Simulation summary

[PBEsol] NH2/NH3-terminated AlN(0001) (3:1 ratio, all surface Al atoms capped), band of the rock of NH2 bonded to Al (mixed with the torsion of NH2 bonded to Al; the 2nd highest in wavenumber of 3 such; 2 modes per cell), simulation cell of 1.0 nm² (remark: not checked against measurements; the slab has an unscreened polarization field; rough, from few k-points): infrared intensity (per cell, summed over both in-plane directions) = 61 km/mol